DFT results

Calculations on tricarbonyl(1,3-cyclohexadiene)ruthenium adsorbed on a full inhibitor layer of acetic acid (bound by AcOH → C2H3O2* + ½ H2; 5.6 per nm²), less one molecule per cell, on bare TiN(100) (1.78 nm² cell) with optB88-vdW//r2SCAN+rVV10 (remark: not checked against measurements) yield an E_ads of the molecule (negative = bound) of -1.40 eV.
With rev-vdW-DF2//r2SCAN+rVV10, we obtain for trimethylamine adsorbed on non-crystalline Al2O3 with 7.2 surface OH groups per square nanometer (1.11 nm² of surface per supercell) (remark: not checked against measurements; one patch of a glass that a learned potential made; the slab has a lower form) an E_ads of the molecule (negative = bound) of -1.30 eV.
Calculations on tricarbonyl(trimethylenemethane)ruthenium adsorbed on a full inhibitor layer of trimethoxy(propyl)silane (bound by Si(nPr)(OMe)3 + H* → SiC5H13O2* + CH4O; 2.3 per nm²) on hydroxylated m-ZrO2(-111) surface (4.5 bridging OH/nm²) (1.33 nm² of surface per supercell) with optB88-vdW//r2SCAN+rVV10 (remark: not checked against measurements; includes a rearrangement of the surface) yield an E_ads of the molecule (negative = bound) of -0.58 eV.
With rev-vdW-DF2//r2SCAN+rVV10, we obtain for HfI4 adsorbed on a full inhibitor layer of 3-hexyne (bound by hexyne → C6H9* + ½ H2; 2.7 per nm²), less one molecule per cell, on bare Cu(111) (1.48 nm² cell) (remark: not checked against measurements; the inhibitors move aside, over an unknown barrier) an E_ads of the molecule (negative = bound) of -2.18 eV.
With rev-vdW-DF2//r2SCAN+rVV10, we obtain for Mo(CO)6 adsorbed on bare W(110) (1.13 nm² cell) (remark: this method missed its lab check on desorption; the adsorbed molecule has a nearly broken bond) an E_ads of the molecule (negative = bound) of -4.76 eV.
Calculations on bis(cyclopentadienyl)ruthenium adsorbed on a full inhibitor layer of acetylacetone (enol) (bound by Hacac + NH2* → C5H7O2* + NH3; 3.4 per nm²) on amorphous Si3N4, surface groups: 4.3 NH2/nm² + 4.3 NH/nm² (1.16 nm² of surface per supercell) with ωB97M-V//r2SCAN+rVV10 (remark: not checked against measurements; one patch of a glass that a learned potential made; the slab has a lower form) yield an E_ads of the molecule (negative = bound) of -0.72 eV.
Calculations on bis(cyclopentadienyl)ruthenium adsorbed on a full inhibitor layer of (dimethylamino)trimethylsilane (bound by SiMe3(NMe2) → SiC5H14N* + ½ H2; 1.9 per nm²), less one molecule per cell, on Ru(0001) (clean surface) (1.57 nm² of surface per supercell) with optB88-vdW//r2SCAN+rVV10 (remark: not checked against measurements) yield an E_ads of the molecule (negative = bound) of -0.81 eV.
With optB88-vdW//r2SCAN+rVV10, we obtain for H2 adsorbed on a full inhibitor layer of ethanol (bound by EtOH + OH* → C2H5O* + H2O; 3.4 per nm²) on amorphous SiO2 with 4.1 OH per nm² (1.45 nm² cell) (remark: r2SCAN+rVV10 missed its lab check on layers' densities and losses; one patch of a glass that a learned potential made; the slab has a lower form) an E_ads of the molecule (negative = bound) of -0.17 eV.
Calculations on HfI4 adsorbed on Cu2O(100) with a bridging OH density of 5.6 nm⁻², as a model of the native oxide on Cu (1.43 nm² of surface per supercell) with HSE06-D3(BJ)//r2SCAN+rVV10 (remark: not checked against measurements; includes a rearrangement of the surface) yield an E_ads of the molecule (negative = bound) of -2.29 eV.
With rev-vdW-DF2//r2SCAN+rVV10, we obtain for MoCl5 adsorbed on a full inhibitor layer of bis(dimethylamino)dimethylsilane (bound by SiMe2(NMe2)2 + H* → SiC4H12N* + C2H7N; 2.0 per nm²) on non-crystalline TiO2 with 4.1 surface OH groups per square nanometer (1.46 nm² of surface per supercell) (remark: not checked against measurements; one patch of a glass that a learned potential made; the adsorbed precursor is ionized, so this holds only at about one per cell) an E_ads of the molecule (negative = bound) of -0.74 eV.
With optB88-vdW//r2SCAN+rVV10, we obtain for trimethoxy(propyl)silane adsorbed on clean C54-TiSi2(001) (1.57 nm² of surface per supercell) (remark: not checked against measurements; a lower, reacted state exists; includes a rearrangement of the surface; the slab has a lower form) an E_ads of the molecule (negative = bound) of -2.20 eV.
Calculations on bis(acetylacetonato)dioxomolybdenum adsorbed on non-crystalline Ta2O5 with 4.7 surface OH groups per square nanometer (1.27 nm² of surface per supercell) with HSE06-D3(BJ)//r2SCAN+rVV10 (remark: not checked against measurements; one patch of a glass that a learned potential made; the slab has a lower form) yield an E_ads of the molecule (negative = bound) of -2.10 eV.
Calculations on bis(cyclopentadienyl)ruthenium adsorbed on bare NiAl(110) (0.92 nm² cell) with RPBE//r2SCAN+rVV10 (remark: not checked against measurements) yield an E_ads of the molecule (negative = bound) of 0.23 eV.
With rev-vdW-DF2//r2SCAN+rVV10, we obtain for 3-hexyne adsorbed on wurtzite-type CoO(0001) surface with a bridging OH coverage of 5.7 nm⁻² (model of the native oxide of Co) (1.40 nm² of surface per supercell) (remark: not checked against measurements; this method nearly closes the oxide's gap) an E_ads of the molecule (negative = bound) of -0.54 eV.
Calculations on 2,2,6,6-tetramethyl-3,5-heptanedione (enol) adsorbed on Mo(110) (clean surface) (1.54 nm² of surface per supercell) with r2SCAN+rVV10 yield an E_ads of the molecule (negative = bound) of -3.16 eV.
With rev-vdW-DF2//r2SCAN+rVV10, we obtain for imidazole adsorbed on non-crystalline HfO2 with 6.7 surface OH groups per square nanometer (1.19 nm² of surface per supercell) (remark: not checked against measurements; one patch of a glass that a learned potential made) an E_ads of the molecule (negative = bound) of -1.34 eV.